## Hf(OMe)4 adsorbed on dried amorphous SiO2, with strained, exposed Si and 1.4 free OH per nm², coverage 0.69 per nm², reacted: split into HfC3H9O3 (on O and Si) and CH3O (on Si), 1 Hf-O bond opened
ωB97M-V//r2SCAN+rVV10 results
remark: the same calculation in r2SCAN+rVV10 missed its lab check; one small patch, and a learned potential made the glass; counts from the monomer, though the vapour can be largely dimers; the surface is metastable, as it has a lower form; other products may be lower
reaction energy for chemisorption from the gas, with reaction at the surface (negative = exothermic): -5.58 eV

## AlMe3 adsorbed on bare Si(111), with adatoms and rest atoms (2×2), coverage 0.65 per nm², reacted: split into AlC2H6 (on Si) and CH3 (on Si), 1 Al-C bond opened
RPBE-D3//r2SCAN+rVV10 results
remark: the same calculation in r2SCAN+rVV10 missed its lab check; counts from the monomer, though the vapour can be largely dimers; other products may be lower
reaction energy for chemisorption from the gas, with reaction at the surface (negative = exothermic): -2.16 eV

## F2 adsorbed on hydroxylated α-Al2O3(0001), with 15.3 bridging OH per nm², coverage 0.73 per nm², reacted: split into F (on O) and HF (with H from the surface, unbound), 1 F-F bond opened
r2SCAN+rVV10 results
remark: not checked against measurements
reaction energy for chemisorption from the gas, with reaction at the surface (negative = exothermic): -2.36 eV

## GaMe3 adsorbed on fluorinated β-Ga2O3(010), with 2.9 terminal F and 8.7 bridging F per nm², coverage 0.73 per nm², reacted: split into GaC2H6 (on F) and CH3 (on Ga), 1 Ga-C bond opened
rev-vdW-DF2//r2SCAN+rVV10 results
remark: not checked against measurements; the surface is metastable, as it has a lower form; other products may be lower
reaction energy for chemisorption from the gas, with reaction at the surface (negative = exothermic): -2.47 eV

## B₂H₆ adsorption on fluorinated monoclinic HfO₂(001), bridging F coverage 7.6 nm⁻², coverage 0.95 per nm², reacted: 1 of its B on 1 O, 1 of its B on 1 Hf, 1 of its H on 1 Hf, rearranged, and in the adsorbate 1 B-H bond opened
ωB97M-V//r2SCAN+rVV10 results
remark: not checked against measurements; one of several forms of this termination; the surface is metastable, as it has a lower form; other products may be lower
reaction energy for chemisorption from the gas, with reaction at the surface (negative = exothermic): -0.95 eV

## HCl adsorbed on amorphous Si₃N₄ (NH₂: 4.3 nm⁻², NH: 4.3 nm⁻²), coverage 0.86 per nm², reacted: split into Cl (unbound) and H (on N), 1 Cl-H bond opened
RPBE-D3//r2SCAN+rVV10 results
remark: not checked against measurements; one small patch, and a learned potential made the glass; the surface is metastable, as it has a lower form; other products may be lower
reaction energy for chemisorption from the gas, with reaction at the surface (negative = exothermic): -1.30 eV

## HBr on the clean rutile TiO₂(110) surface, coverage 0.87 per nm², reacted: split into Br (on Ti) and H (on O), 1 Br-H bond opened
ωB97M-V//r2SCAN+rVV10 results
remark: not checked against measurements; depends on the slab's thickness
reaction energy for chemisorption from the gas, with reaction at the surface (negative = exothermic): -1.60 eV

## GaMe3 adsorbed on TiN(111), with a full layer of O in the places of the next N, coverage 1.08 per nm², reacted: split into GaC2H6 (on O) and CH3 (on Ti), 1 Ga-C bond opened
r2SCAN+rVV10 results
remark: not checked against measurements; an idealized termination; other products may be lower
reaction energy for chemisorption from the gas, with reaction at the surface (negative = exothermic): -1.06 eV

## HF adsorbed on hydroxylated monoclinic ZrO2(-111), with 4.5 bridging OH per nm², coverage 0.75 per nm², reacted: split into F (on Zr) and H (on O), 1 F-H bond opened
rev-vdW-DF2//r2SCAN+rVV10 results
remark: not checked against measurements; other products may be lower
reaction energy for chemisorption from the gas, with reaction at the surface (negative = exothermic): -1.61 eV

## Cl₂ on Mo(110) precovered with 0.5 ML O in threefold hollow sites, (2×1) cell, coverage 0.89 per nm², reacted: split into 2 × Cl (on Mo), 1 Cl-Cl bond opened
vdW-DF2 results
remark: not checked against measurements
reaction energy for chemisorption from the gas, with reaction at the surface (negative = exothermic): -4.32 eV

## H2S adsorbed on bare Co(0001), coverage 1.19 per nm², reacted: split into S (on Co) and 2 × H (on Co), 2 S-H bonds opened
RPBE results
remark: the same calculation in r2SCAN+rVV10 missed its lab check; other products may be lower
reaction energy for chemisorption from the gas, with reaction at the surface (negative = exothermic): -2.16 eV

## SF₄ on Ir(111) with one fcc-hollow O per four surface Ir atoms in a (2×2) arrangement, coverage 0.98 per nm², reacted: split into SOF2 (with O from the surface, on Ir) and 2 × F (on Ir), 2 S-F bonds opened
vdW-DF2 results
remark: not checked against measurements; other products may be lower
reaction energy for chemisorption from the gas, with reaction at the surface (negative = exothermic): -1.40 eV

## SiMeCl3 adsorbed on bare W(110), coverage 0.88 per nm², reacted: split into SiCH3 (on W) and 3 × Cl (on W), 3 Si-Cl bonds opened
vdW-DF2 results
remark: the same calculation in r2SCAN+rVV10 missed its lab check; other products may be lower
reaction energy for chemisorption from the gas, with reaction at the surface (negative = exothermic): -3.60 eV

## HCl adsorbed on hydroxylated bixbyite Y2O3(111), with 3.1 bridging OH per nm², coverage 0.52 per nm², reacted: split into Cl (on Y) and H (on O), 1 Cl-H bond opened
RPBE-D3//r2SCAN+rVV10 results
remark: not checked against measurements; other products may be lower
reaction energy for chemisorption from the gas, with reaction at the surface (negative = exothermic): -2.49 eV

## SF6 adsorbed on hydroxylated hexagonal La2O3(0001), with 10.0 OH per nm², coverage 0.83 per nm², reacted: split into SF4 (unbound) and 2 × F (on La), 2 S-F bonds opened
RPBE-D3//r2SCAN+rVV10 results
remark: not checked against measurements; one of several forms of this termination; the surface is metastable, as it has a lower form; other products may be lower
reaction energy for chemisorption from the gas, with reaction at the surface (negative = exothermic): -2.11 eV

## AsH₃ on bare θ-phase TaN(0001) terminating in Ta, coverage 1.12 per nm², reacted: split into AsH (on Ta) and 2 × H (on Ta), 2 As-H bonds opened
RPBE results
remark: the same calculation in r2SCAN+rVV10 missed its lab check; the surface is metastable, as it has a lower form
reaction energy for chemisorption from the gas, with reaction at the surface (negative = exothermic): -4.72 eV

## AlMe3 adsorbed on fluorinated wurtzite ZnO(0001), with 5.6 bridging F per nm², coverage 0.92 per nm², reacted: split into AlC2H6 (on F and Zn) and CH3 (on Zn), 1 Al-C bond opened
HSE06-D3//r2SCAN+rVV10 results
remark: not checked against measurements; the slab has an unscreened polarization field; counts from the monomer, though the vapour can be largely dimers; other products may be lower
reaction energy for chemisorption from the gas, with reaction at the surface (negative = exothermic): -3.12 eV

## Co(CO)₃(NO)(ads) on clean Rh(111), coverage 1.01 per nm², reacted: split into CoC2NO3 (on Rh) and CO (on Rh), 1 Co-C bond opened
vdW-DF2 results
remark: the same calculation in r2SCAN+rVV10 missed its lab check; other products may be lower
reaction energy for chemisorption from the gas, with reaction at the surface (negative = exothermic): -2.29 eV

## atomic H adsorbate on Ge(111) capped with one Cl per top Ge atom, coverage 0.80 per nm², reacted: HCl (with Cl from the surface, unbound)
r2SCAN+rVV10 results
remark: not checked against measurements; other products may be lower
reaction energy for chemisorption from the gas, with reaction at the surface (negative = exothermic): -1.22 eV

## F₂ adsorbed on H-terminated 4H-SiC(0001), with one H on each top Si atom, coverage 1.02 per nm², reacted: split into F (on Si) and HF (with H from the surface, unbound), 1 F-F bond opened
ωB97M-V//r2SCAN+rVV10 results
remark: not checked against measurements; other products may be lower
reaction energy for chemisorption from the gas, with reaction at the surface (negative = exothermic): -7.33 eV

## MoO₂Cl₂(ads) on clean Ni(111), coverage 1.20 per nm², reacted: split into MoO2Cl (on Ni) and Cl (on Ni), 1 Mo-Cl bond opened
rev-vdW-DF2 results
remark: the same calculation in r2SCAN+rVV10 missed its lab check; other products may be lower
reaction energy for chemisorption from the gas, with reaction at the surface (negative = exothermic): -2.51 eV